First-principles data

cubic SrTiO3 (Pm-3m) containing 6.2×10²⁰ cm⁻³ substitutional Y on Sr sites (3.7% site fraction), neutral dopants arranged periodically, fixed undoped r2SCAN cell, without spin-orbit interaction by LAK on r2SCAN geometries (remark: not checked against measurements; forms that distort the whole host were lower) => ΔEV on doping (host-core aligned) -0.024 eV, unfolded weight at the valence band edge Ev 99 %, Y share of the VB edge 0.1 %, CBM energy of the doped crystal relative to the pristine CBM, after alignment at the host cores 0.039 eV, retained spectral weight at the conduction band minimum (CBM) 100 %, proportion of the CBM wavefunction residing on Y 0.2 %
Zn2SnO4 (P4122) with Mo replacing 25% of the Sn atoms, i.e. 3.1×10²¹ Mo atoms per cm³, neutral dopants arranged periodically, fixed undoped r2SCAN cell, without spin-orbit interaction by LAK on r2SCAN geometries (remark: not checked against measurements) => ΔEV on doping (host-core aligned) -0.020 eV, unfolded weight at the valence band edge Ev 94 %, Mo share of the VB edge 0.5 %, VBM spin splitting (minority − majority) 0.028 eV, CBM energy of the doped crystal relative to the pristine CBM, after alignment at the host cores 0.276 eV, retained spectral weight at the conduction band minimum (CBM) 63 %
AlSb (F-43m) with Se on 6.25% of the Sb sites (1.1×10²¹ cm⁻³), periodic array of neutral dopants, at the undoped r2SCAN+rVV10 lattice, no spin-orbit coupling by r²SCAN (remark: not checked against measurements) => ΔEV on doping (host-core aligned) -0.104 eV, unfolded weight at the valence band edge Ev 93 %, Se share of the VB edge 1.5 %, CBM energy of the doped crystal relative to the pristine CBM, after alignment at the host cores -0.143 eV, retained spectral weight at the conduction band minimum (CBM) 63 %, proportion of the CBM wavefunction residing on Se 9.9 %
GaN (space group P63mc) doped with 1.2×10²¹ cm⁻³ Y (2.78% of the Ga sublattice), neutral dopants arranged periodically, fixed undoped r2SCAN cell, without spin-orbit interaction by TASK on r2SCAN geometries (remark: not checked against measurements) => ΔEV on doping (host-core aligned) -0.045 eV, unfolded weight at the valence band edge Ev 98 %, Y share of the VB edge 1.1 %, CBM energy of the doped crystal relative to the pristine CBM, after alignment at the host cores 0.049 eV, retained spectral weight at the conduction band minimum (CBM) 96 %, proportion of the CBM wavefunction residing on Y 0.9 %
GaN (P63mc) with Pb on 1.39% of the Ga sites (6.1×10²⁰ cm⁻³), periodic array of neutral dopants, at the undoped r2SCAN lattice, no spin-orbit coupling by r²SCAN (remark: not checked against measurements; its carriers are neither clearly free nor bound) => ΔEV on doping (host-core aligned) -0.002 eV, unfolded weight at the valence band edge Ev 98 %, Pb share of the VB edge 0.3 %, VBM spin splitting (minority − majority) 0.017 eV
arsenic-doped ZnSe (F-43m) with a dopant concentration of 6.9×10²⁰ atoms/cm³ (3.12% of the selenium replaced), neutral dopants arranged periodically, fixed undoped r2SCAN cell, without spin-orbit interaction by r²SCAN (remark: not checked against measurements) => ΔEV on doping (host-core aligned) 0.188 eV, unfolded weight at the valence band edge Ev 80 %, As share of the VB edge 13 %, CBM energy of the doped crystal relative to the pristine CBM, after alignment at the host cores 0.074 eV, retained spectral weight at the conduction band minimum (CBM) 99 %, proportion of the CBM wavefunction residing on As 1.3 %
wurtzite CdS (P63mc) with Br on 6.25% of the S sites (1.2×10²¹ cm⁻³), periodic array of neutral dopants, at the undoped r2SCAN+rVV10 lattice, no spin-orbit coupling by r²SCAN (remark: not checked against measurements) => ΔEV on doping (host-core aligned) -0.039 eV, unfolded weight at the valence band edge Ev 87 %, Br share of the VB edge 0.5 %, CBM energy of the doped crystal relative to the pristine CBM, after alignment at the host cores -0.112 eV, retained spectral weight at the conduction band minimum (CBM) 99 %, proportion of the CBM wavefunction residing on Br 1.8 %
Ce_Ga-substituted α-Ga2O3 (R-3c) at an Ce fraction of 1.56% on the Ga site, 6.5×10²⁰ cm⁻³, neutral dopants arranged periodically, fixed undoped r2SCAN cell, without spin-orbit interaction by TASK on r2SCAN geometries (remark: not checked against measurements; dopant states pin the Fermi level, so the carrier count is an estimate) => ΔEV on doping (host-core aligned) -0.013 eV, unfolded weight at the valence band edge Ev 92 %, Ce share of the VB edge 0.3 %, VBM spin splitting (minority − majority) 0.000 eV, CBM energy of the doped crystal relative to the pristine CBM, after alignment at the host cores 0.064 eV, retained spectral weight at the conduction band minimum (CBM) 95 %